DFT results

| compound | theory | ideal work of separation (W_sep) [J/m²] | shortest interatomic distance across the interface [Å] | interface dipole Δ [eV] |
|---|---|---|---|---|
| F-43m GaP(110) on Fd-3m ZnAl2O4(110) | r2SCAN+rVV10 | 1.23 | 1.92 | 0.30 |